With DFT-r2SCAN, we obtain for LiN$_{2}$ in P6$_{3}$/mmc a shear modulus of elasticity of 36 GPa and a Young's modulus of elasticity of 90 GPa. Calculations on Sr$_{2}$TeF$_{2}$ in P$\bar{3}$m1 with DFT-r2SCAN yield a shear modulus of elasticity of 26 GPa and a Young's modulus of elasticity of 65 GPa. With DFT-r2SCAN, we obtain for Mn$_{2}$VGa in Fm$\bar{3}$m a shear modulus of elasticity of 67 GPa and a Young's modulus of elasticity of 166 GPa. Calculations on HfGaGe in Cmcm with DFT-r2SCAN yield a shear modulus of elasticity of 76 GPa and a Young's modulus of elasticity of 187 GPa.